First-principles data

Task: estimate the DFT (PBEsol) result for FrZnI3 (Cmc21).
Answer: volume 43 Å³ per atom

Task: estimate the DFT (PBEsol) result for CrAs2 (Cmc21).
Answer: volume 15 Å³ per atom

Q: What does DFT (PBEsol) give for BaCa3Zn4Sn4 (Cm)?
A: The volume is 25 Å³ per atom.

Q: What does PET-OMat-S (machine-learned potential) give for Mg2Pd2Pt4B (I4/mmm)?
A: The volume is 15 Å³ per atom.